amorphous InGaZnO4 quenched at 270 K/ps, In atom (bonded to 5 O; 3.87 Å from the defect) at an O vacancy holding one H (charge +1; as H on metal; the missing O was bonded to 2 In and 1 Ga; nearest metals Ga at 1.9 Å, In at 2.3 Å, In at 2.6 Å, Zn at 2.8 Å and In at 3.1 Å)
functional: r2SCAN
remark: such values missed their lab check, which had only other elements; a learned potential made the glass
¹¹⁵In quadrupole coupling C_Q (eQV_zz/h): -108 MHz
η (EFG): 0.87

hydroxylated (001) surface of anatase TiO2, bearing 4.7 terminal OH groups per square nanometre, reaction OH* + CF3COOH → O2CCF3* + H2O (surface group's replacement), surface supercell of 1.28 nm²
functional: ωB97M-V//r2SCAN+rVV10
remark: not checked against measurements; a higher saddle may lie on the way; the saddle covers only a later part of the step
transition-state energy relative to the adsorbed state: 0.04 eV
TS energy vs. separated reactants: -0.81 eV
E_a,rev (from adsorbed products): 0.00 eV
energetic span δE, max(E_j − E_i) with state j after state i, desorption included: 0.73 eV

HCOOH* dissociation to COOH* + H* on O/Ru(0001) with 11.8 O atoms/nm², A = 1.02 nm²
functional: r2SCAN+rVV10//rev-vdW-DF2
remark: the same calculation in rev-vdW-DF2 missed its lab check on clean surfaces' barriers
barrier height from the adsorbed reactant to the transition state: 1.08 eV
E_TS − E(separately adsorbed products): 0.86 eV
apparent activation energy relative to the gas-phase reactant: 0.21 eV
change in transition-state energy from the clean surface, with both energies relative to the gas: 1.17 eV

non-crystalline Hf2Si2O5N2, reaction Si-N + NH3 → Si-NH2 + H-N of one molecule with one Si-N bond, attack at Si bearing 2 O and 2 N, one 1.69 Å bond chosen as representative, leaving N attached to 3 Si with its other bonds 120° and 151° from it
functional: transition-state theory on r2SCAN+rVV10
remark: not checked against measurements; a learned potential made the glass; other bonds change too; the search is unsure in glasses with a metal; the attacked bond doesn't fully break; no tunnelling or back reaction
log10(r/s⁻¹) for the per-bond rate r at 400 °C and an equilibrium gas pressure of 1 bar: -16.0
log10(r/s⁻¹) for the per-bond rate r at 900 °C and an equilibrium gas pressure of 1 bar: -5.0

aqueous-phase hydrolysis of the Si-O linkage by water in the Si(OH)F2-OSiH3 cluster representing SiO2, microsolvated by 3 additional waters, in pure water, associative channel
functional: ωB97M-V/C-PCM//B3LYP-D4
remark: this method missed its lab check
Gibbs energy change ΔG for forming the prereaction complex from the separated reactants at 25 °C: 14.3 kJ mol⁻¹
ΔG‡(TS1) vs. separated reactants (Si–O formation, 25 °C): 28.8 kJ mol⁻¹
G(first intermediate, adduct) − G(separated reactants) at 25 °C: 20.6 kJ mol⁻¹
Gibbs free energy of the second intermediate (adduct) relative to the separated reactants at 25 °C: 42.3 kJ mol⁻¹
ΔG(separated reactants → H-transfer TS3) at 25 °C: 42.2 kJ mol⁻¹
Int3 adduct free energy vs. free reactants (25 °C): 40.2 kJ mol⁻¹

Si2W (space group No. 139), Si_W center
functional: r2SCAN + defect scattering theory
remark: not checked against measurements; only the initial slope, as a whole at.% may add far less; may not be converged with the cell's size
direction-averaged residual resistivity per atomic percent in the dilute limit: 218 μΩ cm per at.%
dilute-limit defect resistivity per at.% for current along a: 270 μΩ cm per at.%
Δρ_0,c per at.% in the dilute limit: 114 μΩ cm per at.%

SiO2 (space group P3121), α-quartz structure, in tension along [10-10], other stresses relaxed
functional: r2SCAN
energy relative to the unstrained structure at 12.5% tensile strain: 53.7 meV atom⁻¹
energy relative to the unstrained structure at 15% tensile strain: 83.2 meV atom⁻¹
energy relative to the unstrained structure at 17.5% tensile strain: 120.2 meV atom⁻¹
energy relative to the unstrained structure at 20% tensile strain: 165.0 meV atom⁻¹
energy relative to the unstrained structure at 22.5% tensile strain: 217.3 meV atom⁻¹
energy relative to the unstrained structure at 25% tensile strain: 277.2 meV atom⁻¹

otherwise H-covered Si(110), band of the bend of SiH bonded to three Si (6 modes per cell) at the reacting site after the step SiHCl3(g) → SiHCl2* + Cl* (at two bonded surface atoms (bare Si and bare Si)), 1.3 nm² cell
functional: r2SCAN+rVV10
remark: the product may have lower forms
ν̃_harm of the band's lowest-wavenumber component: 607 1/cm
maximum harmonic wavenumber among the band's modes: 649 1/cm